Simulation summary

## Mn2FeB2 (#127)
PBEsol+SOC results
density of states N(E) averaged over approximately EF ± 0.4 eV: 0.828 states/eV per atom
maximum spin magnetic moment on a single atom: 1.567 Bohr magnetons
maximum absolute site-resolved orbital moment m_orb: 0.040 Bohr magnetons

## Ba5Sr5Mg2 (#12), scandium at the strontium position (ScSr) (13-fold site), site fraction 1/15
HSE06 results
density of states N(E) averaged over approximately EF ± 0.4 eV: 1.169 states/eV per atom

## La7BiSb2N2 (#139)
HSE06 results
density of states N(E) averaged over approximately EF ± 0.4 eV: 0.623 states/eV per atom

## HfTaFe4 (#216), neutral hafnium vacancy (VHf), supercell of 24 atoms
r²SCAN results
density of states N(E) averaged over approximately EF ± 0.4 eV: 0.599 states/eV per atom
near-EF spin polarization: 1.39 %
maximum spin magnetic moment on a single atom: 2.548 Bohr magnetons

## HfW2C2 (R-3m), Si substituting for C, 1 in 14
HSE06 results
density of states N(E) averaged over approximately EF ± 0.4 eV: 0.338 states/eV per atom

## Ta2Pt (I4/mcm)
mBEEF results
density of states N(E) averaged over approximately EF ± 0.4 eV: 0.688 states/eV per atom

## RuRh7Pt4 (#164), gold at the rhodium position (AuRh) (site 4 of 4), 3.57% Au doping
GGA-PBEsol results
density of states N(E) averaged over approximately EF ± 0.4 eV: 1.429 states/eV per atom

## Ba3Fe2O5Te (P4/mmm)
r2SCAN+rVV10 results
remark: not the ground state
density of states N(E) averaged over approximately EF ± 0.4 eV: 0.315 states/eV per atom
near-EF spin polarization: -55.26 %
maximum spin magnetic moment on a single atom: 3.849 Bohr magnetons